First-principles data

formula, space group, case, theory, remark, result
clean Si(001) 2×1, -, "reaction H2O(g) → OH* + H* (dissociative adsorption; OH goes to the Si atom and H to the Ge atom) at the two atoms of one dimer (bare Si and bare Ge), 2.36 nm² slab cell", r2SCAN+rVV10, not checked against measurements, E_ads of the unreacted molecule (negative = bound) -0.95 eV; E(product) − E(separated reactants) -2.29 eV
gas-phase ion-pair formation e⁻ + tBuCOOH → CH3C(CH2)(CH3)C(O)OH⁺ (rearranged) + H⁻ + e⁻, -, parent molecule: pivalic acid, PBE0-D3(BJ)//ωB97X-D3(BJ), not checked against measurements, reaction threshold energy from thermochemistry at 0 K 10.24 eV
amorphous In-Ga-Zn oxide (In:Ga:Zn = 1:3:2), -, "O atom (bonded to 3 Ga; 3.62 Å from the defect) at interstitial H (charge +1; as a hydroxyl; nearest metals Ga at 2.3 Å, Zn at 2.4 Å, Zn at 2.7 Å, Zn at 2.7 Å and Ga at 3.2 Å)", r²SCAN, "not checked against measurements; a learned potential made the glass; without the cell's charged background, about 0.2 eV higher per unit of positive charge; with the core hole its sign may differ", initial-state O 1s core-level binding energy shift relative to the O average in the defect-free film -0.11 eV; change in the atom's initial-state O 1s binding energy on introducing the defect 0.14 eV
alpha-Ga₂O₃, -, "Ta substituting for Ga, defect charge +2, conc. 1E20 cm-3, w/o free-carrier scattering, directional avg.", r2SCAN + T-matrix and Boltzmann transport, this method missed its lab check on dopants that give free carriers, lattice thermal conductivity κL at 300 K in the mass-only approximation for defect scattering 14.1 W m-1 K-1
a regular C-C bond near the interface of SiO2 on the polar faces of 4H-SiC (model 4), -, "1.1 Å into the 4H-SiC from interface 1, the Si face, (0001), of 4H-SiC against SiO2", r²SCAN, one site in one model; one charge is only metastable; the defect moves or rebonds away from this site; the same calculation in HSE06 missed its lab check, (+2/0) charge transition level above the VBM of 4H-SiC -0.31 eV; (+1/0) charge transition level above the VBM of 4H-SiC -1.29 eV
Rb + Sr system (two neutral atoms in free space), -, "spin treatment: unrestricted, state: lowest found", scalar-relativistic MP2, unlike r2SCAN's, net number of unpaired electrons at 0.4 Å 3
MoOCl₂ surface species on a Mo₅Si₃(110) slab with silicon termination, -, -, detailed balance with unit sticking on r2SCAN+rVV10//rev-vdW-DF2, the same calculation in rev-vdW-DF2 missed its lab check on binding energies, log10 k_des(200 °C) in s⁻¹ -23.5; log10 k_des(300 °C) in s⁻¹ -16.0; log10 k_des(400 °C) in s⁻¹ -10.8
gaseous (hexafluoroacetylacetonato)(vinyltrimethylsilane)copper (Cu(hfac)(vtms)), -, "Si atom (bonded to 4 C), single molecule in vacuum", HSE06 ΔSCF on r2SCAN+rVV10 geometries, "its lab check passed, but lacked some of these elements", Si 2p3/2 core-electron binding energy (CEBE) relative to vacuum after calibration to a single measured line 106.02 eV; Si 2p3/2 chemical shift referenced to the silicon atom bonded to 4 H in the free SiH₄ molecule -1.08 eV
alpha-quartz SiO₂, P3₂21, "defect pair of Zr substituting for Si and an O vacancy defect, charge +2, atom: O with 1 Si at 1.62 Å and 1 Zr at 1.94 Å, 1.9 Å from the defect", HSE06 ΔSCF on r2SCAN geometries, such values missed their lab check; an unsure alignment, change in oxygen 1s binding energy from its perfect-crystal value 0.40 eV
ligand redistribution SiBr₄(g) + BH₃(g) → SiHBr₃(g) + BH₂Br(g), -, -, PW6B95-D3(BJ)//ωB97X-D3(BJ), not checked against measurements, ΔrH(298 K) -10.9 kJ/mol
rutile-phase TiO₂ containing 1 Zn in place of Ti and 1 vacant O site per 16 formula units, -, "lowest-energy configuration found, relaxed at zero stress, space group Cm, ideal rutile axes a ≤ b, single domain, clamped, 0 K", PBEsol, "the same calculation in r2SCAN+rVV10 missed its lab check; the cell is polar, so this may be a frozen ferroelectric's response; undoped rutile TiO2 comes out much too soft", mean static relative permittivity 215; static dielectric constant ε0 in the a direction 206; b-axis static dielectric constant 206; zero-frequency relative permittivity for E ∥ c 232
CCHCH₂CCCHCHC* → CCH₂CHC* + CCHCHC* on Ir(111), -, -, harmonic transition-state theory on rev-vdW-DF2, this method missed its lab check on barriers, "base-10 logarithm of the forward reaction rate constant in s⁻¹ at 200 °C -2.2; base-10 logarithm of the forward reaction rate constant in s⁻¹ at 300 °C 0.5; base-10 logarithm of the forward reaction rate constant in s⁻¹ at 400 °C 2.4; log10 kb (s⁻¹ per site, unit coverages) at 300 °C -0.3"